Calculated properties

formula  symmetry  system  method  remark  energy relative to the Pmm2 ordering [meV/atom]
AsIn<sub>3</sub>P<sub>2</sub>  Imm2  -  PET-MAD-S 1.6 (machine-learned potential)  -  -1.643
Mo2S3Se  P21/m  -  MACE-MPA-0+D3(BJ) (machine-learned potential)  -  1.914
Al<sub>2</sub>GaInN<sub>4</sub>  P1  -  PBE+D3(BJ)  doubtful: it includes the strain energy of another functional's geometry  0.730
PdPtS<sub>2</sub>  Pmmm  Pmmm atomic arrangement with 33% mixed pairs  HSEsol  doubtful: it includes the strain energy of another functional's geometry  -0.018
CN<sub>3</sub>Nb<sub>4</sub>  C2/m  C2/m-type ordering  DFT-PBEsol  doubtful: it includes the strain energy of another functional's geometry  -2.837
GaInN<sub>4</sub>Sc<sub>2</sub>  C2  -  PET-OMAD-S (machine-learned potential)  -  6.636
AsIn<sub>4</sub>P<sub>2</sub>Sb  C2  -  LAK  doubtful: it includes the strain energy of another functional's geometry  0.807
O<sub>6</sub>Pb<sub>2</sub>SnZr  Amm2  -  PET-OMAD-S (machine-learned potential)  -  -7.783